Calculated properties

Calculations on LaFeSnH (P4/nmm) with r²SCAN yield a ρ of 6.83 g/cm³, a signed distance to the hull of all other phases (positive above) of 136 meV/atom, a cohesive energy (E<sub>coh</sub>) of 4.03 eV/atom and a Fermi-level density of states of 0.04 per eV per atom.

Calculations on Zr2N2S (P63/mmc) with PBE yield a ρ of 5.49 g/cm³, a signed distance to the hull of all other phases (positive above) of -163 meV/atom and a cohesive energy (E<sub>coh</sub>) of 6.91 eV/atom.

With r2SCAN+U, we obtain for Ba<sub>2</sub>La<sub>2</sub>Co<sub>4</sub>O<sub>11</sub> (Pmmm) a ρ of 6.60 g/cm³ and a signed distance to the hull of all other phases (positive above) of 7 meV/atom.

Calculations on Li<sub>3</sub>TbHg<sub>4</sub> (Im-3m) with r²SCAN yield a ρ of 9.56 g/cm³, a signed distance to the hull of all other phases (positive above) of 102 meV/atom and a Fermi-level density of states of 0.68 per eV per atom.

With r2SCAN+U, we obtain for Mn<sub>2</sub>TiVO<sub>6</sub> (P1) a ρ of 4.70 g/cm³.

Calculations on AuCdSi<sub>3</sub>As<sub>5</sub> (P1) with r²SCAN yield a ρ of 5.60 g/cm³, a signed distance to the hull of all other phases (positive above) of 73 meV/atom and a cohesive energy (E<sub>coh</sub>) of 3.37 eV/atom.

With r2SCAN+rVV10, we obtain for InAlTe2 (I4cm) a ρ of 5.39 g/cm³, a cohesive energy (E<sub>coh</sub>) of 3.31 eV/atom and a Fermi-level density of states of 0.072 per eV per atom.

With r²SCAN, we obtain for NiSn<sub>3</sub> (Cmce) a ρ of 8.08 g/cm³, a signed distance to the hull of all other phases (positive above) of 85 meV/atom, a cohesive energy (E<sub>coh</sub>) of 3.63 eV/atom and a Fermi-level density of states of 0.36 per eV per atom.

Calculations on HfGa<sub>3</sub> (Pm-3m) with PBE yield a ρ of 9.28 g/cm³, a cohesive energy (E<sub>coh</sub>) of 3.92 eV/atom and a Fermi-level density of states of 0.38 per eV per atom.

With PBEsol, we obtain for Dy<sub>2</sub>SiTe (R3m) a ρ of 7.69 g/cm³ and a Fermi-level density of states of 0.30 per eV per atom.

Calculations on BeH<sub>2</sub> (I-42d) with r²SCAN yield a ρ of 0.76 g/cm³, a signed distance to the hull of all other phases (positive above) of -85 meV/atom and a cohesive energy (E<sub>coh</sub>) of 2.91 eV/atom. In experiments on BeH2 (amorphous), the density is 0.65 g/cm³ (298 K).

With r2SCAN+rVV10, we obtain for CoO2H (P212121) a ρ of 5.67 g/cm³ and a cohesive energy (E<sub>coh</sub>) of 4.54 eV/atom. As measured, CoO2H (heterogenite, R-3m) has a density of 4.931 g/cm³ (calculated from X-ray cell).

With r2SCAN+rVV10, we obtain for Ta8W3Re5S2 (P4mm) a ρ of 16.87 g/cm³, a signed distance to the hull of all other phases (positive above) of 84 meV/atom, a cohesive energy (E<sub>coh</sub>) of 8.13 eV/atom and a Fermi-level density of states of 0.32 per eV per atom.

Calculations on LiYbAs (Pnma) with r²SCAN yield a ρ of 7.10 g/cm³, a cohesive energy (E<sub>coh</sub>) of 3.36 eV/atom and a Fermi-level density of states of 0.19 per eV per atom.

With r2SCAN+U, we obtain for SrCaFe<sub>2</sub>O<sub>6</sub> (Fm-3m) a ρ of 5.01 g/cm³, a signed distance to the hull of all other phases (positive above) of 22 meV/atom and a Fermi-level density of states of 0.11 per eV per atom.

With PBE, we obtain for LiScNi<sub>6</sub>C<sub>2</sub> (Fm-3m) a ρ of 6.38 g/cm³, a signed distance to the hull of all other phases (positive above) of 53 meV/atom, a cohesive energy (E<sub>coh</sub>) of 5.15 eV/atom and a Fermi-level density of states of 1.17 per eV per atom.

Calculations on Cu<sub>3</sub>I<sub>4</sub> (P-43m) with r2SCAN+D3 yield a ρ of 5.68 g/cm³ and a Fermi-level density of states of 0.64 per eV per atom.

Calculations on O3-NaScO2 (R-3m) with r²SCAN yield a ρ of 3.57 g/cm³, a signed distance to the hull of all other phases (positive above) of -195 meV/atom and a cohesive energy (E<sub>coh</sub>) of 5.81 eV/atom.

With PBE, we obtain for MgIn<sub>2</sub>Br<sub>4</sub> (Fd-3m) a ρ of 3.62 g/cm³, a signed distance to the hull of all other phases (positive above) of 50 meV/atom and a cohesive energy (E<sub>coh</sub>) of 2.65 eV/atom.

Calculations on Ba<sub>6</sub>PtI<sub>10</sub> (P-1) with r2SCAN+rVV10 yield a ρ of 4.83 g/cm³, a signed distance to the hull of all other phases (positive above) of 143 meV/atom and a cohesive energy (E<sub>coh</sub>) of 3.81 eV/atom.

Calculations on YCoGa5 (P4/mmm) with r²SCAN yield a ρ of 6.96 g/cm³, a cohesive energy (E<sub>coh</sub>) of 3.74 eV/atom and a Fermi-level density of states of 0.26 per eV per atom.

Calculations on La<sub>4</sub>O<sub>4</sub>Se<sub>3</sub> (C2/m) with r2SCAN+D4 yield a ρ of 6.20 g/cm³. When La4O4Se3 (Amm2) is measured, the density is 6.1 g/cm³ (single crystal, X-ray diffraction).

Calculations on Ca<sub>2</sub>FeSeCl<sub>4</sub> (P-1) with r2SCAN+U+rVV10 yield a ρ of 2.78 g/cm³ and a signed distance to the hull of all other phases (positive above) of 18 meV/atom.

Calculations on CuNi<sub>2</sub>F<sub>6</sub> (C2/m) with PBE yield a ρ of 4.68 g/cm³, a signed distance to the hull of all other phases (positive above) of 38 meV/atom and a cohesive energy (E<sub>coh</sub>) of 3.83 eV/atom.